DFT results

InGaZnO4 quenched into the amorphous state at 270 K ps⁻¹, O atom (neighbours Ga at 1.89 Å (which has 4 O), Ga at 1.91 Å (4 O), Ga at 1.98 Å (4 O); 1.68 Å from the defect) at an O vacancy (charge +2; the missing O was bonded to 1 In and 2 Ga; nearest metals Ga at 1.6 Å, Ga at 2.1 Å, In at 2.3 Å, In at 3.3 Å and Zn at 3.6 Å) by HSE06 ΔSCF on r2SCAN geometries (remark: not checked against measurements; a learned potential made the glass; includes a lasting rearrangement of the glass; without the cell's charged background, about 0.2 eV higher per unit of positive charge) -> core-level O 1s binding-energy shift (relative to its element's mean in the defect-free film) 1.17 eV